{"formula": "Si2Se", "case": "Bi_Se defect in a sheet, site fraction 1/16", "xc": "GGA-PBEsol", "remark": "doubtful", "E_vac − EF [eV]": 4.63}
{"formula": "(100) Al8Mo2Nb surface", "sg": "C2/m, no. 12", "case": "4.5 Å thick film", "xc": "GGA-PBEsol", "E_vac − EF [eV]": 4.13}